* periodic (111) heterostructure of alternating SrTiO3 and LaAlO3 perovskite layers, 3 and 1 cation planes in turn, stress-free, space group P1: r2SCAN+rVV10 (remark: not checked against measurements) fraction of O character at the top of the valence band 0.97, Ti contribution to the conduction band minimum 0.89, O contribution to the conduction band minimum 0.07
* rutile TiO2 with 2 Dy for Ti and 1 O vacancy in 8 formula units, lowest arrangement found, stress-free, space group Imm2: r2SCAN+rVV10 (remark: not checked against measurements; 4f levels left out) fraction of O character at the top of the valence band 0.99, Ti contribution to the conduction band minimum 0.93, O contribution to the conduction band minimum 0.06
* PrAlO3 with the perovskite structure, stress-free, space group R-3c: r2SCAN+rVV10 (remark: not checked against measurements; 4f levels left out) fraction of O character at the top of the valence band 0.94, fraction of Pr character at the top of the valence band 0.06, Pr contribution to the conduction band minimum 0.81, O contribution to the conduction band minimum 0.19
* CaTiO3 with the perovskite structure, (001) film at -1% biaxial strain, space group Pm: r2SCAN+rVV10 (remark: not checked against measurements) fraction of O character at the top of the valence band 0.95, Ti contribution to the conduction band minimum 0.93, O contribution to the conduction band minimum 0.06
* anatase TiO2 with 1 Mg for Ti and 1 interstitial Mg in 16 formula units, lowest arrangement found, stress-free, space group Pmm2: r2SCAN+rVV10 (remark: not checked against measurements) fraction of O character at the top of the valence band 0.97, Ti contribution to the conduction band minimum 0.96
* Te-doped anatase TiO2 (3 Te replacing Ti per 8 f.u.), one quasi-random cell, stress-free, space group P1: r2SCAN+rVV10 (remark: not checked against measurements; the anatase cell is partly reconstructed) fraction of O character at the top of the valence band 0.78, fraction of Te character at the top of the valence band 0.16, fraction of Ti character at the top of the valence band 0.07, Ti contribution to the conduction band minimum 0.95
* perovskite CaHfO3, (001) film at +3% biaxial strain, space group P21/m: r2SCAN+rVV10 (remark: not checked against measurements) fraction of O character at the top of the valence band 0.94, fraction of Hf character at the top of the valence band 0.05, Hf contribution to the conduction band minimum 0.82, Ca contribution to the conduction band minimum 0.11, O contribution to the conduction band minimum 0.07
* SrTiO3 (perovskite, 4 f.u. cell, 1 Zr in place of Ti), (001) film clamped to the lattice of LaNiO3, space group P4: r2SCAN+rVV10 (remark: not checked against measurements; for one orientation of the dopants) fraction of O character at the top of the valence band 0.96, Ti contribution to the conduction band minimum 0.96
* rutile TiO2 supercell (8 formula units) with 2 Sc substituting for Ti and 2 Cl for O, lowest arrangement found, stress-free, space group Imma: r2SCAN+rVV10 (remark: not checked against measurements) fraction of O character at the top of the valence band 0.53, fraction of Cl character at the top of the valence band 0.44, Ti contribution to the conduction band minimum 0.89, O contribution to the conduction band minimum 0.08
* RP-phase Ba3Zr2O7, (001) film at -2% biaxial strain, space group Ccce: r2SCAN+rVV10 (remark: not checked against measurements) fraction of O character at the top of the valence band 0.98, Zr contribution to the conduction band minimum 0.90, Ba contribution to the conduction band minimum 0.06
* periodically repeated stack of (001)-oriented TiO2 and ZrO2 layers on a common anatase lattice, 3 and 1 cation planes in turn, stress-free, space group C2: r2SCAN+rVV10 (remark: not checked against measurements; its symmetry isn't settled) fraction of O character at the top of the valence band 0.98, Ti contribution to the conduction band minimum 0.96
* NaCl-type MgO–BeO superlattice with (001) orientation, 1 and 1 cation planes in turn, stress-free, space group P21: r2SCAN+rVV10 (remark: not checked against measurements; the rock-salt cell is probably only metastable) fraction of O character at the top of the valence band 0.94, O contribution to the conduction band minimum 0.50, Be contribution to the conduction band minimum 0.34, Mg contribution to the conduction band minimum 0.16
* PbTiO3 with the perovskite structure, (001) film at +1% biaxial strain, space group Amm2: r2SCAN+rVV10 (remark: not checked against measurements) fraction of O character at the top of the valence band 0.66, fraction of Pb character at the top of the valence band 0.33, Ti contribution to the conduction band minimum 0.92, O contribution to the conduction band minimum 0.07
* TiO2 (anatase, 12 f.u.) with 2 of the Ti sites occupied by Lu and 1 of the O sites vacant, lowest arrangement found, stress-free, space group P1: r2SCAN+rVV10 (remark: not checked against measurements; 4f levels left out) fraction of O character at the top of the valence band 0.95, Ti contribution to the conduction band minimum 0.92, O contribution to the conduction band minimum 0.07
* La-substituted CaTiO3 perovskite (2 La replacing Ca, 1 Ca vacancy, 8-f.u. cell), lowest arrangement found, stress-free, space group Pmm2: r2SCAN+rVV10 (remark: not checked against measurements) fraction of O character at the top of the valence band 0.95, Ti contribution to the conduction band minimum 0.93
* perovskite SrZrO3, (001) film at +3% biaxial strain, space group Pnma: r2SCAN+rVV10 (remark: not checked against measurements) fraction of O character at the top of the valence band 0.96, Zr contribution to the conduction band minimum 0.84, Sr contribution to the conduction band minimum 0.10, O contribution to the conduction band minimum 0.06
* Ruddlesden-Popper phase Sr2TiO4 with 2 La-for-Sr and 2 Al-for-Ti substitutions per 4 formula units, lowest arrangement found, stress-free, space group Pmma: r2SCAN+rVV10 (remark: not checked against measurements) fraction of O character at the top of the valence band 0.97, Ti contribution to the conduction band minimum 0.85, O contribution to the conduction band minimum 0.09
* rutile TiO2/HfO2 (001) superlattice, 3 and 3 cation planes in turn, stress-free, space group Pm: r2SCAN+rVV10 (remark: not checked against measurements; functionals give different space groups) fraction of O character at the top of the valence band 0.98, Ti contribution to the conduction band minimum 0.88, Hf contribution to the conduction band minimum 0.06, O contribution to the conduction band minimum 0.06
* BaSnO3 with the perovskite structure, (001) film at +3% biaxial strain, space group Fmmm: r2SCAN+rVV10 (remark: not checked against measurements; its symmetry isn't settled) fraction of O character at the top of the valence band 0.99, Sn contribution to the conduction band minimum 0.69, O contribution to the conduction band minimum 0.31
* RP-phase Sr2TiO4, (001) film clamped to the lattice of LaNiO3, space group I4/mmm: r2SCAN+rVV10 (remark: not checked against measurements) fraction of O character at the top of the valence band 0.97, Ti contribution to the conduction band minimum 0.95
* perovskite SrHfO3, (111) film at -2% biaxial strain, space group P21/c: r2SCAN+rVV10 (remark: not checked against measurements) fraction of O character at the top of the valence band 0.93, fraction of Hf character at the top of the valence band 0.06, Hf contribution to the conduction band minimum 0.81, Sr contribution to the conduction band minimum 0.12, O contribution to the conduction band minimum 0.07
* RP-phase Sr5Ti4O13, (001) film at +0.5% biaxial strain, space group Ccc2: r2SCAN+rVV10 (remark: not checked against measurements; its symmetry isn't settled) fraction of O character at the top of the valence band 0.99, Ti contribution to the conduction band minimum 0.95
* perovskite-type SrTiO3 in which lanthanum replaces 1 of the strontium atoms and aluminum replaces 1 of the titanium atoms in 4 formula units, lowest arrangement found, (110) film at +2% biaxial strain, space group P1: r2SCAN+rVV10 (remark: not checked against measurements; for one orientation of the dopants) fraction of O character at the top of the valence band 0.97, Ti contribution to the conduction band minimum 0.94
* rutile cell of 8 TiO2 formula units in which 1 La and 1 P occupy Ti sites, lowest arrangement found, stress-free, space group P1: r2SCAN+rVV10 (remark: not checked against measurements; the rutile cell is partly reconstructed) fraction of O character at the top of the valence band 0.95, Ti contribution to the conduction band minimum 0.92, O contribution to the conduction band minimum 0.07